Crystal & Symmetry & Functional & G$_{VRH}$ [GPa] & Hill-averaged Young's modulus [GPa] & C$_{11}$ [GPa] & C$_{12}$ [GPa] & C$_{13}$ [GPa] & C$_{33}$ [GPa] \\
\hline
Zr3Ti4N7 & R3m & MACE-MPA-0 (machine-learned potential) & 137.8 & 350.4 & 426.8 & 154.7 & 178.0 & 425.5 \\